DFT results

AgSnBi [I4mm]; PET-OMAD-S (machine-learned potential); elastic stiffness constant C44 6.24 GPa; Poisson's ratio (Hill) 0.428; longitudinal sound velocity vl (polycrystalline) 2.701 km/s; polycrystalline shear wave velocity 0.959 km/s; θD^el 112.2 K
Cu5ZrSc4 [No. 123]; MACE-MPA-0 (machine-learned potential); elastic stiffness constant C44 47.05 GPa; Poisson's ratio (Hill) 0.291; longitudinal sound velocity vl (polycrystalline) 4.972 km/s; polycrystalline shear wave velocity 2.701 km/s; θD^el 346.5 K
Co3Cu4Al7 [P4/mmm]; MACE-MPA-0 (machine-learned potential); elastic stiffness constant C44 91.35 GPa; Poisson's ratio (Hill) 0.314
Ni3Sr2 [No. 164]; MACE-MPA-0 (machine-learned potential); elastic stiffness constant C44 7.85 GPa; Poisson's ratio (Hill) 0.316
Mn4NbZr [No. 164]; MACE-MPA-0 (machine-learned potential); elastic stiffness constant C44 36.10 GPa; Poisson's ratio (Hill) 0.387; longitudinal sound velocity vl (polycrystalline) 5.195 km/s; polycrystalline shear wave velocity 2.234 km/s; θD^el 312.9 K
Ni4Co3V [No. 139]; MACE-MPA-0 (machine-learned potential); elastic stiffness constant C44 144.3 GPa; Poisson's ratio (Hill) 0.278; longitudinal sound velocity vl (polycrystalline) 6.743 km/s; polycrystalline shear wave velocity 3.740 km/s; θD^el 555.7 K
chalcopyrite SnCdP2; GGA-PBEsol; elastic stiffness constant C44 41.04 GPa; Poisson's ratio (Hill) 0.299; longitudinal sound velocity vl (polycrystalline) 4.659 km/s; polycrystalline shear wave velocity 2.494 km/s; θD^el 283.3 K [observed: Debye temperature = 264 K (chalcopyrite)]
Hf2WGa3 [R-3m]; MACE-MPA-0 (machine-learned potential); elastic stiffness constant C44 92.06 GPa; highest phonon frequency at q = 0 for the cell used in the calculation 251.8 cm⁻¹; Poisson's ratio (Hill) 0.319; longitudinal sound velocity vl (polycrystalline) 4.835 km/s; polycrystalline shear wave velocity 2.495 km/s; θD^el 323.9 K
AgCaF4 [No. 88]; SevenNet-0+D3(BJ) (machine-learned potential); elastic stiffness constant C44 13.63 GPa; Poisson's ratio (Hill) 0.368; longitudinal sound velocity vl (polycrystalline) 4.181 km/s; polycrystalline shear wave velocity 1.912 km/s; θD^el 265.2 K
Mg3RuRh2Sn3 [P-62m]; GGA-PBEsol; elastic stiffness constant C44 50.86 GPa; Poisson's ratio (Hill) 0.315; longitudinal sound velocity vl (polycrystalline) 4.828 km/s; polycrystalline shear wave velocity 2.509 km/s; θD^el 321.0 K
Ti4N3 [I4/mmm]; GFN1-xTB (tight binding); elastic stiffness constant C44 85.76 GPa; Poisson's ratio (Hill) 0.349
Pd4Nb [No. 87]; SevenNet-l3i5 (machine-learned potential); elastic stiffness constant C44 79.06 GPa; Poisson's ratio (Hill) 0.373; longitudinal sound velocity vl (polycrystalline) 5.004 km/s; polycrystalline shear wave velocity 2.248 km/s; θD^el 301.1 K
MnPdCo6 [P-6m2]; PET-OMat-S (machine-learned potential); elastic stiffness constant C44 61.86 GPa; highest phonon frequency at q = 0 for the cell used in the calculation 268.9 cm⁻¹; Poisson's ratio (Hill) 0.290; longitudinal sound velocity vl (polycrystalline) 5.067 km/s; polycrystalline shear wave velocity 2.755 km/s; θD^el 403.4 K
Hf6MnP2 [P-62m]; MACE-MPA-0 (machine-learned potential); elastic stiffness constant C44 88.10 GPa; highest phonon frequency at q = 0 for the cell used in the calculation 206.5 cm⁻¹; Poisson's ratio (Hill) 0.374
Cu2MgSiSe4 [No. 121]; PET-OMat-S (machine-learned potential); elastic stiffness constant C44 34.14 GPa; Poisson's ratio (Hill) 0.322; longitudinal sound velocity vl (polycrystalline) 4.523 km/s; polycrystalline shear wave velocity 2.320 km/s; θD^el 274.1 K
CaSn2S3 [I4/mmm]; PET-OMAD-S (machine-learned potential); elastic stiffness constant C44 10.33 GPa; Poisson's ratio (Hill) 0.311; longitudinal sound velocity vl (polycrystalline) 4.561 km/s; polycrystalline shear wave velocity 2.387 km/s; θD^el 277.9 K